Computed values

## sphalerite-type ZnS(110) carrying one H2S per surface Zn atom, one in three dissociated to SH and H, reaction S-H* + SiH3(NiPr2) → S-SiH3* + HNiPr2 (first ligand exchange), cell cross-section 1.22 nm² parallel to the surface
r²SCAN+rVV10 results
remark: the reference surface relaxed to a lower form
Bader charge of the reacting H atom at the transition state: 0.24 e
Bader charge of the reacting Si atom at the transition state: 2.87 e
Bader charge of the reacting N atom at the transition state: -1.45 e

## hydroxylated bixbyite In2O3(111), with 3.4 bridging OH per nm², reaction O-H* + Ti(NMe2)4 → O-Ti(NMe2)3* + HNMe2 (first ligand exchange), 1.78 nm² cell
r²SCAN+rVV10 results
remark: other bonds change too
Bader charge of the reacting H atom at the transition state: 0.57 e
Bader charge of the reacting Ti atom at the transition state: 2.13 e
Bader charge of the reacting N atom at the transition state: -1.21 e

## hydroxylated monoclinic ZrO2(-111) with 2.3 singly coordinated (terminal) OH, 2.3 bridging OH and 2.3 H2O per nm², reaction O-H* + InMe3 → O-InMe2* + CH4 (first ligand exchange), cell cross-section 1.33 nm² parallel to the surface
r²SCAN+rVV10 results
Bader charge of the reacting H atom at the transition state: 0.46 e
Bader charge of the reacting In atom at the transition state: 1.42 e
Bader charge of the reacting C atom at the transition state: -0.46 e

## hydroxylated α-Al2O3(0001) (15.3 bridging OH nm⁻²), reaction O-H* + Zr(OMe)4 → O-Zr(OMe)3* + MeOH (first ligand exchange), calculated in a cell of 1.37 square nanometers
r²SCAN+rVV10 results
remark: charges from the smooth valence density
Bader charge of the reacting H atom at the transition state: 0.66 e
Bader charge of the reacting Zr atom at the transition state: 2.66 e

## clean β-Ga2O3(010) surface, etch step *OH + *OH → *O + H2O(g) (H2O forming from OH and a neighbouring OH; once the site has reacted with 2 HF), computational cell spanning 1.37 nm² in the surface plane
r²SCAN+rVV10 results
remark: the saddle covers only a later part of the step; the surface is metastable, as it has a lower form; charges from the smooth valence density
Bader charge of the reacting H atom at the transition state: 0.66 e